{"compound": "tetragonal Er2O2(SO4)", "space_group": "I-42m", "method": "DFT-r2SCAN", "cell volume per atom [Å^3/atom]": 12.2}
{"compound": "monoclinic MgBe2Se3", "space_group": "C2", "method": "DFT-r2SCAN", "total magnetic moment per atom [μ_B/atom]": 0.00}